DFT results

HSE run on 4H-tin diselenide, 2D slab, 3L (remark: doubtful) finished: ionization energy = 6.4 eV
LDA run on In (I4/mmm), (100) surface, 13.4 Å film (remark: doubtful: it includes the strain energy of another functional's geometry) finished: surface energy = 0.6 J/m2; vs experimental value: In (I4/mmm): mean surface energy 0.63 J/m² (generally measured just below the melting point)
PBE+D3(BJ) run on ordered ZnS₀.₅Se₀.₅ (P3m1) (remark: doubtful: it includes the strain energy of another functional's geometry) finished: formation energy = -0.7 eV/atom
AM05 run on iridium(001), d_slab = 5.8 Å finished: work function = 5.4 eV; vs experimental value: work function 5.67 eV (fcc, single crystal, (001) face)
LDA run on IrGe, (001) film, about 9 Å thick finished: calculated band gap = 0.0 eV
LDA run on SnGe (P3m1), P substituting for Ge (site 2 of 3), 1 in 12 finished: density of states within about 0.4 eV of the Fermi level = 0.176 states/eV per atom
PBEsol+D3(BJ) run on zinc-blende GaSb (F-43m), (110) surface, 10.8 Å film finished: electron affinity = 4.0 eV; vs experimental value: electron affinity 4.06 eV (single crystal, (110) face, photoelectric threshold minus gap)
GGA-PBEsol run on TiFe intermetallic (Pm3̄m), (110) slab, d_slab = 8.2 Å finished: work function = 4.6 eV
GGA-PBEsol run on ordered MgS₀.₅Te₀.₅(112̄0) (P3m1), d_slab = 10.7 Å finished: surface energy = 0.3 J/m2
GGA-PBEsol run on CdInAlO4 (R3m) finished: mean electron effective mass = 0.20 m_e
r²SCAN run on cadmium copper fluoride CdCuF₄ (I4/mcm) finished: largest spin moment on one atom = 0.768 μB
HSE06@PBE run on MgZnO2 (P3m1), (11-20) surface, 4.9 Å film finished: ionization energy = 7.2 eV
rev-vdW-DF2 run on ordered AlAs₀.₅Sb₀.₅ (P3m1) finished: calculated band gap = 0.3 eV
GGA-PBEsol run on Mn₂Fe₃ intermetallic, film, in (001) orientation,, thickness ≈ 13 Å, indexed as {310} in the underlying cubic cell, Ti substituted for the outermost Mn (remark: doubtful) finished: mean distance to the nearest neighbour = 2.394 Å, height between the outermost atoms = 12.39 Å, distance from a replaced site to the nearest atom of the rest of the film = 2.423 Å
GGA-PBE run on Cu₂NiSn intermetallic (Cmcm), (001) slab, d_slab = 8.6 Å finished: calculated band gap = 0.0 eV
GGA-PBE run on CuAu-ordered Ga2AsSb (P-4m2), Si substituting for Ga, 1 in 16 finished: lattice constant a = 4.245 Å, lattice constant c = 5.994 Å, mean distance from the doped site to its 4 nearest neighbours = 2.548 Å, change in volume per atom = 0.317 %